PbAl$_2$HfO$_6$ (Amm2) by SevenNet-l3i5 (machine-learned potential) => formation energy from the elements -2.7 eV atom⁻¹